We ran r2SCAN on an O vacancy near the interface of orthorhombic Hf0.5Zr0.5O2(100) on amorphous Al2O3 (2.9 Å into the amorphous Al2O3 from interface 2, at a site bonded to 3 Al) (remark: one site in one model; a metastable level in HSE06; the same calculation in HSE06 missed its lab check) and found that its trap level Et(+1/0) referenced to EV of orthorhombic Hf0.5Zr0.5O2 is 3.28 eV.
When cubic ZnS (F-43m) with Cl on 1.56% of the S sites (4.0×10²⁰ cm⁻³) (periodic array of neutral dopants, at the undoped r2SCAN lattice, no spin-orbit coupling) is calculated with LAK on r²SCAN geometries (remark: not checked against measurements), the penetration of the Fermi level into the rigid conduction band of the undoped host filled with as many electrons is 0.680 eV and the N(EF) of the undoped host with rigid bands filled to the same electron concentration is 1.2e+21 per eV per cm³.
We ran r2SCAN on an O atom (bonded to 3 In and 1 Ga; 3.56 Å from the defect) at interstitial H (charge +1; as a hydroxyl; nearest metals Ga at 2.4 Å, In at 2.6 Å, Ga at 2.6 Å, In at 2.9 Å and In at 2.9 Å) in amorphous oxide with a metal composition of In:Ga:Zn = 3:1:1 (remark: such values missed their lab check; a learned potential made the glass) and found that its ¹⁷O quadrupolar coupling constant C_Q is 3.89 MHz and its electric field gradient asymmetry parameter is 0.49.
When the gas-phase ion-pair formation e⁻ + SnMe(OMe)2 → Sn(OMe)2⁺ (rearranged) + CH3⁻ + e⁻ is calculated with CCSD(T)//ωB97X-D3(BJ) (remark: not checked against measurements), the thermodynamic threshold (T = 0 K) is 9.12 eV.
We ran r2SCAN on Cu_Al at the CSL interface between NiAl(110) and wurtzite AlN(000-1) with N termination of the AlN (solute in place of Al, 0.9 Å away from the interface plane, areal density one solute per 0.93 nm², 8:11 cell matching, rotation angle 12.4°, AlN in-plane strains of 3.7% and -2.7%) (remark: not checked against measurements; an idealized interface, with no sites tried inside the AlN) and found that its energy of the segregated solute minus that of the solute on a substitutional site in bulk NiAl is -0.25 eV.
We ran PBEsol on HSE06 geometries on a pair made of a B-for-Si substitution and H in an interstitial position (B_{Si}–H_{i}) in zircon-type HfSiO4 (charge -1, spin 1/2, about C1 symmetry, nucleus: Hf with 8 O at 2.10 to 2.35 Å, 3.41 Å from the atom with the most spin) (remark: this charge is never the stable one; the isotropic part lacks core polarization) and found that its ¹⁷⁷Hf isotropic hyperfine parameter a_iso is 30.9 MHz and its axial part (A∥ − A_iso)/2 of the ¹⁷⁷Hf hyperfine tensor is 1.40 MHz.
We ran r²SCAN+rVV10 on a surface Pd atom (bonded to 9 Pd, and to Si of the adsorbate; 0.1 Å above the adsorbate-free surface's top heavy atom) beside reacted SiHMe3 (split into C3H9Si (on Pd) and H (on Pd)) on adsorbate-free Pd(111) (0.95 nm⁻² coverage) (remark: other products may be lower) and found that its shortest Pd–Pd bond is 2.74 Å, its longest Pd–Pd bond length is 2.80 Å and its distance from surface Pd to the bonded Si atom of the adsorbate is 2.31 Å.
We ran transition-state theory on HSE06-D3(BJ)//r²SCAN+rVV10 on the reaction O-Ta(NtBu)(NMe2)2* + NH3 → O-Ta(NtBu)(NH2)(NMe2)* + HNMe2 (co-reactant's ligand exchange; following O-H* + Ta(NtBu)(NMe2)3 → O-Ta(NtBu)(NMe2)2* + HNMe2; the grafted Ta is bonded to one O of the surface) on α-cristobalite SiO2(101) surface with 4.9 single silanol groups/nm² (simulation cell of area 1.63 nm²) (remark: r2SCAN+rVV10 missed its lab check on barriers; a lower path may exist) and found that its log10 of the rate constant (s⁻¹) for reaction from the adsorbed state at 300 °C is 6.3 and its log10 of the rate constant (s⁻¹) for reaction from the adsorbed state at 400 °C is 7.3.
We ran LAK on r²SCAN geometries on a Zn atom (bonded to 4 O; 2.75 Å from the defect) at interstitial H (charge -1; as a hydroxyl; nearest metals Ga at 2.6 Å, In at 2.7 Å, In at 2.7 Å, Zn at 2.8 Å and Zn at 2.8 Å) in amorphous oxide with a metal composition of In:Ga:Zn = 3:1:2 (remark: such values missed their lab check; a learned potential made the glass; metals trap two of the electrons, and in HSE06 such forms are almost never as stable as charge +1; includes a lasting rearrangement of the glass) and found that its zinc-67 quadrupolar coupling C_Q is 27.9 MHz.
We ran rev-vdW-DF2 on an ordered monolayer of the amine C4H11N (R-NH2 → RNH2*, R = butyl) on bare Al(111) substrate (areal density 4.15 nm⁻², 2-molecule supercell) (remark: this kind of calculation missed its lab check; such changes were mostly too negative; a thicker slab binds a little more weakly; its size may be too small, as electrons may leak into the layer) and found that its work function difference (coated minus uncoated) is -2.35 eV.
When an Al atom (bonded to 4 O at 1.73 to 1.85 Å; 2.1 Å from the defect's centre; 5.1 Å into the amorphous Al2O3 from the interface) at an O vacancy (charge +2; 5.2 Å into the amorphous Al2O3 from the interface) in a stack of a-Al2O3/a-In3GaZn2O8 stack is calculated with r²SCAN ΔSCF on HSE06 geometries (remark: atoms' shifts narrowly missed their lab check; one small model of the interface; includes a wider rearrangement of the stack; the frozen core made Al's shifts 12% off in test molecules; not converged with the cell's size), the ΔEB(Al 2p) relative to the same atom in the defect-free system is 0.80 eV.
When octafluorocyclobutane adsorbed on amorphous HfO2 with 6.7 F per nm² (coverage 0.84 per nm², intact) is calculated with ωB97M-V//r²SCAN+rVV10 (remark: not checked against measurements; one small patch, and a learned potential made the glass; the surface is metastable, as it has a lower form), the adsorption energy E_ads (negative = exothermic) is -0.72 eV.
When the etch step F2(g) → F (on a further Si) + F (on the site's own Si), with the surface's Ge-Si (the named bond) parted, and Ge-H formed (the first reaction of F2 near the Si-Ge back bond of (*Ge)2(*GeH)SiH) on (2×1)-reconstructed Si0.5Ge0.5(100) surface with each dimer atom terminated by one hydrogen atom (near the site: one Ge that starts bonded to Si at 2.39, Si at 2.40, Si at 2.44 and Ge at 2.45 Å, 1.22 nm² cell) is calculated with rev-vdW-DF2//r²SCAN+rVV10 (remark: not checked against measurements; one random arrangement of the alloy), the product energy minus the sum of the isolated reactant energies is -5.71 eV.
We ran r²SCAN on HSE06 geometries on a pair made of a C-for-N substitution and a missing B atom (C_{N}–v_{B}) in hexagonal BN (at the measured lattice, charge -1, spin 1/2, about C1 symmetry, nucleus: B with 2 N at 1.44 to 1.55 Å and 1 C at 1.69 Å, 1.69 Å from the atom with the most spin) (remark: a lower, rearranged state exists; in a test radical the isotropic part was over 25% off the all-electron value) and found that its isotropic hyperfine parameter a for ¹¹B is -25.9 MHz and its A_dip(¹¹B) (A∥ = A_iso + 2A_dip) is 2.23 MHz.
We ran optB88-vdW//rev-vdW-DF2 on the reaction CH3NC(CH3)NCH2* → CH3CNCH3* + CH2N* on Al-terminated Ni2Al3(10-11) (remark: the same calculation in rev-vdW-DF2 missed its lab check; a much lower path may exist) and found that its activation energy from the adsorbed reactant is 1.29 eV and its TS energy vs. gas-phase reactant is -2.88 eV.
We ran r2SCAN on an ordered alloy with Sc substituting for 1 of 16 Cu atoms in Cu (space group Fm-3m) (neutral Im-3m Cu15Sc cell) and found that its average lattice constant a (per host unit cell) is 3.634 Å.
When the third intermediate along the hydrolysis pathway of GeO2 in water, modeled as Ge-O bond cleavage in the Ge(OH)3-OGe(OH)3 cluster (4 further explicit waters, in pure water, associative path; at this point: adduct) is calculated with B3LYP-D4/C-PCM, the length of the Ge–O bond to the leaving group is 2.107 Å.
When an I-for-S substitution (I_{S}) in wurtzite CdS (space group P63mc) is calculated with HSE06 (remark: this method missed its lab check), the maximum stable charge state is 1 e and the lower end of the stable charge-state range is 0.00 e.
We ran r2SCAN on Ca diffusion by exchange with a vacancy in OsAl (space group Pm-3m) (Al sublattice, paired with V_Al, rich limits at the elemental references or the onset of spontaneous vacancy formation, other compounds not considered) (remark: this method missed its lab check; an upper bound; diffusion in real samples may be far faster) and found that its activation energy of diffusion with equilibrium vacancies, Os-rich is 5.99 eV and its activation energy of diffusion with equilibrium vacancies, Al-rich is 6.87 eV.
We ran r2SCAN on Zn-for-Ni substitution at the (011) twin interface in MnP-type NiSi (one solute per 0.66 nm² of GB, occupying the Ni site that is most compressed) (remark: not checked against measurements) and found that its energy of the segregated solute minus that of the solute on a substitutional site in bulk NiSi is 0.01 eV.
We ran r²SCAN+rVV10 on a gain peak (mostly the Si-H stretch of SiH bonded to Ge) in the infrared difference spectrum (after less before, reacting groups only, field normal to the surface, 20 cm-1 line width) of the step SiH2Cl* → SiH* + HCl(g) (at two bonded surface atoms (Ge-SiH2Cl and Ge-H)) on otherwise H-covered Si(110) (1.3 nm² cell) (remark: not checked against measurements; the product may have lower forms) and found that its ΔIIR gained per cell (equal-height single line) is 6.6 km/mol.
We ran r²SCAN on HSE06 geometries on Ca on Al's site next to F on O's site in alpha-Al2O3 (space group R-3c) (charge +2, spin 1, about C1 symmetry, nucleus: O with 4 Al at 1.88 to 2.15 Å and 1 O at 2.13 Å, with the most spin) (remark: in a test radical the isotropic part was over 25% off the all-electron value) and found that its isotropic ¹⁷O hyperfine constant A_iso is -38.0 MHz and its A_dip(¹⁷O) (A∥ = A_iso + 2A_dip) is -36.0 MHz.
We ran TASK on interstitial O near the interface of amorphous HfO2 on amorphous Al2O3 (5.5 Å into the amorphous Al2O3 from interface 1, bonded to 1 Al + 1 O at charge +1, bonded to 3 Al at charge -2) (remark: one site in one model; the glass itself may hold the carrier; not converged with the cell's size; the same calculation in HSE06 missed its lab check) and found that its ε(0/-2) − E_VBM, a-HfO2 is 0.89 eV.
When one carbon atom on free-standing single-layer hexagonal BN containing a single boron vacancy is calculated with RPBE-D3(0) on r²SCAN+rVV10 geometries (remark: r2SCAN+rVV10 missed the one such barrier measured; partly strain, at r2SCAN+rVV10's lattice constant), the ΔETS (permeation, pristine-sheet adatom reference) is -11.99 eV.